Computed values

tetragonal aluminium orthophosphate in I-4, tetragonal by PBEsol => energy of formation -2.73 eV/atom; vs observed: AlPO4 (berlinite, P3121): formation enthalpy -1733.4 kJ/mol (298.15 K)
rhombohedral potassium metaniobate by r2SCAN => static permittivity 33.4; vs observed: KNbO3 (Amm2): static permittivity 1000 (component relevant to r42)
orthorhombic Pb4S3Te in Amm2, orthorhombic by PBEsol (remark: doubtful: the gap is so narrow that the bands may be crossed or inverted) => calculated band gap 0.06 eV
orthorhombic CsRbPb2I6 in Pmn2_1, orthorhombic by rMS-RPBEl => energy of formation -1.03 eV/atom
KLa2NbO6 in C2/m, +2% biaxial strain in the (001) plane by PBEsol (remark: without LO-TO splitting) => top optical phonon 779 cm-1
15R-zinc monosulfide, +1.6% biaxial strain in the (0001) plane, other dimensions held by r2SCAN => static permittivity 8.8; vs observed: unstrained ZnS (sphalerite, F-43m): static permittivity 8.3 (mineral)
TaAsO5 in P4/n by LDA (remark: doubtful) => hole mass (harmonic mean over directions) 3.001 m_e
orthorhombic Ca3Y2LuRh6 in Cmmm, orthorhombic by PET-OMAD-S (machine-learned potential) => transverse speed of sound in a polycrystal 2.098 km/s, elastic Debye temperature 261.9 K
La2VNiO6 in R-3 by HISS (remark: not the ground state; doubtful) => calculated band gap 4.01 eV
monoclinic BeZnCd4S6 in Cm, monoclinic by PBEsol => volume 21.6 Å³/atom
In4Al2P3Sb3 in P3m1, -0.8% uniaxial strain along [11-20] by PBEsol => volume 28.0 Å³/atom
monoclinic Sr2SnF8 in C2/m, monoclinic by HSE06 => calculated band gap 6.93 eV
monoclinic Ba2CN2BrI in Cm, monoclinic, at 6 GPa by PBE0 => calculated band gap 5.64 eV
orthorhombic Ti3Ga in Pmmn, orthorhombic by r²SCAN+SOC => energy of formation -0.35 eV/atom
AgMnInSe3 in P1 by PBEsol => bulk modulus 53 GPa
tetragonal TaRu3Al2 in P4/mmm, tetragonal, on the lattice of TaRu3In2 by MS-B86bl => density of states within about 0.2 eV of the Fermi level 0.417 states/eV per atom